| Crystal | Symmetry | Method | Lowest optical phonon frequency at Γ (imaginary shown as negative) [cm⁻¹] |
|---|---|---|---|
| trigonal Sn$_{2}$GePb | P3m1 | SevenNet-0 (machine-learned potential) | 28.80 |